First-principles data

Compound & Space group & Case & Functional & Remark & Result \\
\hline
orthorhombic Al4CoIrRh & Amm2, orthorhombic & (001) plane strained biaxially by +1% & r2SCAN+rVV10 & - & density of states within about 0.2 eV of the Fermi level 0.395 states/eV per atom; energy relative to the unstrained cell 3.167 meV/atom; mean in-plane stress, positive in tension 3.547 GPa \\
HgZn3S3Te & R3m & - & PET-MAD-S 1.6 (machine-learned potential) & without LO-TO splitting & highest zone-center phonon frequency 321 cm⁻¹ \\